compound & symmetry & theory & result \\
\hline
monoclinic potassium thallium chromium chloride K$_{2}$TlCrCl$_{8}$ & P2/m & r2SCAN+U+rVV10 shifted to the HSE06 gap & refractive index at 589 nm for light polarized at 31° to a 1.81; real part of the refractive index for E ∥ b at 589 nm 1.92; refractive index (589 nm, 32° from c) 1.92 \\
Cs2HgIBr3 & P21/m & r2SCAN+rVV10 shifted to the HSE06 gap & real part of the refractive index for E ∥ b at 589 nm 1.88; refractive index at 589 nm for light polarized at 38° to a 1.89; refractive index (589 nm, 16° from c) 1.98 \\